Calculated properties

[PBEsol] SnZnPAs in R3m: volume = 23.6 Å³ per atom